At the HSE06+BSE level, Cs2ScCl5 (P4/mmm) shows a binding energy Eb of the lowest-energy direct exciton of 1.840 eV, an energy of the first bright exciton of 3.531 eV and a real part of the complex refractive index at 589 nm with excitonic effects of 1.790. At the PET-MAD-S 1.6+D3(BJ) (machine-learned potential) level, 1T-HfSe2 shows a volume per atom of 25.1 Å³/atom. In experiments on CaWO4 (I41/a), the thermal conductivity is 4.6 W/(m K) (single crystal). According to PET-OMAD-S (machine-learned potential), tetragonal CaWO4 has a κl,avg (300 K) of 2.088 W/m·K, an in-plane (⊥ c) lattice thermal conductivity at room temperature of 2.231 W/m·K, a c-axis lattice thermal conductivity at room temperature of 1.802 W/m·K and an average κL at room temperature (isotopically pure) of 2.093 W/m·K. At the LDA (VWN) level, V2PdAuS4 (P-3m1) shows an electronic density of states near the Fermi level (within about 0.2 eV) of 0.438 states/eV per atom. According to MACE-MPA-0 (machine-learned potential), LiRuO3 (P21/m) (remark: doubtful: it relaxed to a cell whose proportions differ from the given one's by over 8%) has a bulk modulus K of 66 GPa. At the PBEsol level, Na2BaSiSe4 (I-42m, No. 121) shows an electron effective mass of 0.43 m_e. According to PBEsol, ordered MgSi0.75Ge0.25N2 (P1, No. 1) has a ⟨ε∞⟩ of 4.567 and a directionally averaged long-wavelength refractive index of 2.137. According to r2SCAN, TaCu (P-6m2, No. 187) has a crystal density of 13.33 g/cm3, a mean distance to the closest neighbouring atom of 2.771 Å, a cell parameter a of 2.771 Å, a lattice parameter c of 4.580 Å and a mean bond length between the Cu site and its 12 nearest neighbours of 2.782 Å. According to HSE06, GaBN2 (P-4m2, No. 115) has a volume per atom of 8.3 Å³/atom. According to vdW-DF-cx, Ta3Ir2NiZnAl2 (Amm2) has an electronic density of states near the Fermi level (within about 0.2 eV) of 0.370 states/eV per atom. At the r2SCAN level, ordered CuZn2Ge0.5Si0.5 (P-6m2, No. 187) shows a crystal density of 6.920 g/cm3, a mean distance to the closest neighbouring atom of 2.487 Å, a cell parameter a of 4.105 Å, a lattice parameter c of 8.046 Å and a mean bond length between the Cu site and its 11 nearest neighbours of 2.627 Å. According to PBEsol, Fe3PtMn2 (Cmmm) (on the lattice of Fe3PtPd2) has a lowest zone-center optical phonon frequency (negative if imaginary) of 98.37 cm^-1. At the PET-OMat-S (machine-learned potential) level, WB2 (R-3m, No. 166) shows a ΔHf of -0.32 eV atom⁻¹. At the r2SCAN level, ordered Sc0.5Al0.5N (P4/mmm, No. 123) (remark: without LO-TO splitting) shows a maximum zone-center phonon frequency (no LO-TO splitting) of 654 cm^-1. According to PBEsol, Ag2TiInO4 (C2/m, No. 12) (remark: not the ground state) has a theoretical E_gap of 0.00 eV. According to LDA, Ga2Al3P2Sb3 (R3m) (remark: doubtful: the gap is so narrow that the bands may be inverted) has a directional harmonic mean hole mass ⟨1/mh*⟩⁻¹ of 0.141 m_e. According to AM05, BaTaO3 (Pm-3m, No. 221) has an electronic density of states near the Fermi level (within about 0.4 eV) of 0.229 states/eV per atom. At the r2SCAN level, PtRhCuAl3 (Pmm2, No. 25) shows a volume per atom of 16.2 Å³/atom. At the HSE06 level, RhCu (R-3m) (on the lattice of PtCu) shows a theoretical E_gap of 0.00 eV. According to PBEsol, beta-TeO3 (-4.5% biaxial strain in (11-20), no Poisson relaxation) (remark: without LO-TO splitting) has a maximum zone-center phonon frequency (no LO-TO splitting) of 842 cm^-1. At the r2SCAN level, Mn3BiI3 (Pm) (remark: not the ground state; doubtful: it relaxed to a cell whose proportions differ from the given one's by over 8%; without LO-TO splitting) shows a maximum zone-center phonon frequency (no LO-TO splitting) of 203 cm^-1. According to HSE06, RbLiCdF6 (P312, No. 149) has a volume per atom of 17.4 Å³/atom. According to PET-OMat-S (machine-learned potential), Al4BAs3P2 (R3m, No. 160) has a modulus of rigidity (Hill average) of 46.61 GPa, a Young's modulus (Voigt–Reuss–Hill average) of 116.9 GPa, a c11 of 142.3 GPa, a c12 of 46.69 GPa, a c13 of 40.57 GPa and a c33 of 173.5 GPa. According to PBEsol, WC-type NbN (shear strain of +1.5% between the [11-20] and [1-100] directions) has a lowest zone-center optical phonon frequency (negative if imaginary) of 522.5 cm^-1.